the gas-phase dissociative ionization e⁻ + Ru(allyl)I(CO)3 → Ru(allyl)I(CO)2⁺ + CO + 2 e⁻ was studied in r²SCAN-D4//ωB97X-D3(BJ) (remark: not checked against measurements), where its 0 K thermochemical limit for the reaction equals 9.31 eV. Reacted SOCl2 (split into ClOS (on Si) and Cl (on Si)) on H-terminated Si(100)-(2×1) (one H per dimer atom) (coverage 0.85 per nm²) was studied in r²SCAN on r²SCAN+rVV10 geometries (remark: other products may be lower), where its E_vac(with adsorbate) − E_vac(without adsorbate) equals 0.38 eV. Within r²SCAN, interstitial H in amorphous InGaZnO4 of low density (4.75 g/cm³) (168-atom sample no. 1, Fermi level at the conduction band minimum, against ½H2) (remark: a learned potential made the glass; not checked against measurements; includes a lasting rearrangement of the glass) is found to have a formation energy at the energetically preferred site for a hydroxyl beside a pair of trapped electrons, net charge -1 of -0.13 eV. Fe on In's site in zinc-blende InP [F-43m] was studied in r²SCAN+rVV10 with HSE06 band edges (remark: this method missed its lab check on levels), where its zero-phonon transition energy for hole capture by the q = -1 defect equals 0.92 eV, its E_rel (h⁺ capture at q = -1) equals 0.11 eV and its emission linewidth at 300 K for hole capture by the -1 charge state equals 0.18 eV. Within r²SCAN+rVV10, SiHCl3/α-cristobalite SiO2(101), surface groups: 2.4 OSiMe3 nm⁻² + 2.4 OH nm⁻² (coverage 0.61 per nm², intact) (remark: one of several forms of this termination) is found to have a surface deformation energy of 0.02 eV, an adsorbate deformation energy of 0.00 eV, an adsorbate-surface interaction energy E_int at the adsorbed geometry of -0.40 eV, a change in nonlocal dispersion energy on adsorption of -0.31 eV, a ΔZPE of adsorption of 0.01 eV and a highest harmonic vibrational frequency of the adsorbate of 2317 cm^-1. Within r²SCAN+rVV10, the reaction ZrCl3* + F* + SiCl4(g) → ZrCl4* + SiFCl3(g) at a top Zr atom (originally bonded to 6 F) on amorphous ZrF4 (1.39 nm² cell) (remark: not checked against measurements; a state may be metastable; one site of one small amorphous model) is found to have a reaction energy of ligand uptake of 0.13 eV. A Ga atom (with a share of the trapped electrons; neighbours O at 1.88, 1.91 and 1.95 Å; nearest metal Ga at 2.56 Å; 1.7 Å from the defect) at an O vacancy (charge 0; the missing O was bonded to 1 In and 2 Ga; nearest metals Ga at 1.7 Å, Ga at 1.7 Å, In at 2.5 Å, In at 2.9 Å and Ga at 3.2 Å) in In-Ga-O in the amorphous phase (In:Ga at. ratio 1:1) was studied in r²SCAN (remark: a learned potential made the glass), where its excess s-electron population in the atomic sphere over that of the same atom in the absence of the defect equals 0.09. Within r²SCAN+rVV10, perovskite CaTiO3 with 1 Sc for Ti and 1 F for O in 8 formula units (lowest arrangement found, stress-free, space group P1) (remark: not checked against measurements) is found to have an O contribution to the valence band maximum of 0.94 and a normalised weight w_Ti at the conduction band edge of 0.95. Within r²SCAN with HSE06 band edges, interstitial Si in hexagonal La2O3 [P-3m1] (remark: a lower state may be missing; such peaks were too low in GaN) is found to have a peak photon energy emitted if hole capture by the 0 charge state is radiative of 2.97 eV. A surface O atom (bonded to H and 3 Mg, and to Mg of the adsorbate; 0.1 Å above the adsorbate-free surface's top heavy atom; one of 2 alike) beside the adsorbed product of the step O-Mg(C5H5)* + H2O → O-Mg(OH)* + CpH (earlier: MgCp2 binds at O-H and loses Cp as CpH) on MgO(111) after surface hydroxylation, with 13.1 OH/nm² in bridging positions (coverage 1.09 per nm²) was studied in HSE06 ΔSCF on r²SCAN+rVV10 geometries (remark: its lab check passed, but had no case like this; the product may have lower forms), where its O 1s core-electron binding energy (CEBE) from the adsorbate-free substrate's vacuum level on a scale anchored to one measured line equals 534.66 eV and its O 1s binding energy shift relative to the substrate peak equals 2.57 eV. interstitial O in amorphous In-Ga-Zn oxide (In:Ga:Zn = 10:1:1) (at a site where it rests at charge 0 as a peroxide ion, with O bonded to In at 2.12 Å, Ga at 2.15 Å, and O bonded to In at 2.17 Å, In at 2.18 Å) was studied in HSE06 (relaxed in HSE06) (remark: a learned potential made the glass; not checked against measurements, and a related check on crystals missed; one site in one model; a lower form of another sort isn't counted), where its defect correlation energy U_eff equals -0.67 eV. C on N's site in wurtzite AlN [P63mc] (neutral, 1 unpaired electron, averaged over directions) was studied in HSE06 (partly with r²SCAN force constants) + T-matrix and Boltzmann transport (remark: the same calculation in r2SCAN missed its lab check; leaves out scattering by the defect's spin or reorientation; from a small supercell, whose images affect the defect strongly), where its k_L (300 K, defect conc. 1e17 cm⁻³) equals 339 W/(m·K), its κ_ph (T = 300 K, n_def = 1 × 10¹⁸ cm⁻³) equals 333 W/(m·K), its phonon thermal conductivity at 300 K and a defect density of 1 × 10¹⁹ cm⁻³ equals 285 W/(m·K), its lattice thermal conductivity at 300 K for a defect concentration of 1 × 10²⁰ cm⁻³ equals 152 W/(m·K) and its κ_ph (T = 300 K, n_def = 1 × 10²¹ cm⁻³) equals 46.5 W/(m·K). Within PBEsol on rescaled r²SCAN geometries, Br(i) in Ir [No. 225] (under 1 bar of Br2, if no compound forms) (remark: not checked against measurements; the small cell strains the interstitial, raising its energy) is found to have a common logarithm of the equilibrium Br-to-host atom ratio in solid solution at 100 °C of -153.9, a common logarithm of the equilibrium Br-to-host atom ratio in solid solution at 400 °C of -87.7 and a common logarithm of the equilibrium Br-to-host atom ratio in solid solution at 800 °C of -56.9. Within transition-state theory on ωB97M-V//r²SCAN+rVV10, methylsilane adsorbed on Ge(100)-(2×1):H with one H per dimer atom (1.28 nm² cell, gas at 10 Pa) (remark: not checked against measurements) is found to have a lg θ_eq for molecular adsorption at 250 °C, with no reactions considered of -8.2. Within HSE, F on O's site in amorphous In-Ga-Zn oxide (In:Ga:Zn = 3:1:1) (at an O site originally bonded to In at 2.12 Å, In at 2.24 Å, In at 2.34 Å, In at 2.37 Å) (remark: a learned potential made the glass; not checked against measurements; one site in one model; a lower form of another sort isn't counted) is found to have an energy of the oxygen vacancy filling reaction with half a molecule of F2 (defect charge 0 unfilled and +1 filled, Fermi level at the conduction band minimum, negative if favoured) of -4.56 eV and an energy of the oxygen vacancy filling reaction with half a molecule of F2 (defect charge +2 unfilled and +1 filled, Fermi level at the conduction band minimum, negative if favoured) of -3.56 eV. SiH2Cl2 adsorbed on bare cubic TaN(100), distorted (coverage 0.65 per nm², intact) was studied in vdW-DF2 (remark: the thin slab distorts; the surface is metastable, as it has a lower form; at best metastable, as a reacted form is lower in r2SCAN+rVV10), where its shortest Cl_ads–Ta_surf bond distance equals 2.58 Å. the reaction NH* → H* + N* on Si-terminated C49-TiSi2(021) (axes a < c < b) was studied in r²SCAN+rVV10//rev-vdW-DF2 (remark: the same calculation in rev-vdW-DF2 missed its lab check), where its activation energy (E_a) relative to the adsorbed reactant state equals 1.42 eV. Within rev-vdW-DF2 on r²SCAN+rVV10 geometries, one CH4 molecule in amorphous SiCN:H with a hydrogen content of 21 at.% (simulation cell Si46N32C26H28) (remark: not checked against measurements; the glass is a bond-switching model; for the intact gas, which may also react with the glass) is found to have a 5-cell median of the bottleneck energy on the easiest permeation path through the glass, relative to the permeant in vacuum of 3.05 eV. An O atom (neighbours Ga at 1.83 Å (which has 4 O), Zn at 2.04 Å (4 O), In at 2.13 Å (5 O), Zn at 2.32 Å (4 O); 2.01 Å from the defect) at an O vacancy (charge +2; the missing O was bonded to 1 In, 1 Ga and 2 Zn; nearest metals Zn at 1.9 Å, In at 2.4 Å, Zn at 2.8 Å, Ga at 2.8 Å and Ga at 3.6 Å) in amorphous InGaZnO_x (In/Ga/Zn molar ratio 2/1/1) was studied in r²SCAN (remark: such values missed their lab check; a learned potential made the glass; includes a lasting rearrangement of the glass; the sign means little, as η is near 1), where its C_Q(¹⁷O) equals -2.54 MHz and its quadrupolar asymmetry parameter η_Q equals 0.96. the surface reaction TaI5(ads) + AlCl2(ads) → TaI4(ads) + AlCl2I(ads) on Al-terminated Al3Ta(110) was studied in harmonic transition-state theory on optB88-vdW//rev-vdW-DF2 (remark: the same calculation in rev-vdW-DF2 missed its lab check on barriers; a lower minimum lies just before the saddle), where its log10(k_f/s⁻¹) at 200 °C, per site at unit coverages equals 13.0, its log10(k_f/s⁻¹) at 300 °C, per site at unit coverages equals 13.1 and its log10(k_f/s⁻¹) at 400 °C, per site at unit coverages equals 13.1. The initial uptake of methoxo(methyl)bis(methylcyclopentadienyl)hafnium after the inhibitor acetylacetone (enol) (100 Pa; a layer with a one-molecule gap in each cell wherever it stays) on adsorbate-free W(110) against non-crystalline Si3N4 with 4.3 NH2 and 4.3 NH per square nanometre (precursor at 10 Pa) was studied in transition-state theory on optB88-vdW//r²SCAN+rVV10 (no better than guessing on published processes) (remark: r2SCAN+rVV10 missed its lab check on sticking probabilities; first steps on ideal surfaces, not a film's selectivity; one patch of a glass that a learned potential made; the limits are for a further step that takes 1 s or no time; the slab has a lower form; this approach missed its lab check on selectivity; uptake on W(110) may be too low), where its lower bound on the orders of magnitude by which uptake is faster on W(110) than on Si3N4 at 150 °C equals 3.6, its lower bound on the orders of magnitude by which uptake is faster on W(110) than on Si3N4 at 250 °C equals 0.5, its lower bound on the orders of magnitude by which uptake is faster on W(110) than on Si3N4 at 350 °C equals -1.6, its upper limit of log10(R_W(110)/R_Si3N4) for uptake at 150 °C equals 20.7, its upper limit of log10(R_W(110)/R_Si3N4) for uptake at 250 °C equals 13.5 and its upper limit of log10(R_W(110)/R_Si3N4) for uptake at 350 °C equals 11.5. adsorbed WCl4 on tetragonal WSi2(112) (Si termination, Si precoverage 14.5 nm⁻²) (1.24 nm² cell) was studied in rev-vdW-DF2 (remark: this method missed its lab check on clean surfaces; the surface itself rearranges; an adsorbed state may be short-lived; the search may have missed a lower arrangement of the layer), where its adsorption energy (negative values indicate binding) equals -2.99 eV. Within RPBE//r²SCAN+rVV10, the ligand transfer O* + SO2Cl2 → O-SO2Cl* + Cl*, which hands Cl to a top Hf atom (originally bonded to 5 O) on uncovered amorphous HfO2 surface (1.19 nm² cell) (remark: not checked against measurements; one patch of a glass that a learned potential made) is found to have an E_ads of the reactant prior to reaction (more negative = stronger binding) of 0.16 eV, an energy of reaction, separated reactants to product of -1.38 eV and an E_rxn at the lowest-energy site found, separated reactants → product of -2.19 eV. the reaction O2* → 2 O* on Si-terminated Mo3Si(110) was studied in rev-vdW-DF2 (remark: it probably has a faster way to split), where its transition-state O–O bond length for the bond being broken equals 1.61 Å, its transition-state imaginary-mode wavenumber with immobile slab atoms, sign dropped equals 444 cm^-1, its net QTAIM charge on the adsorbate in the transition state equals -1.42 e and its zero-point vibrational energy correction to the forward reaction barrier equals -0.03 eV.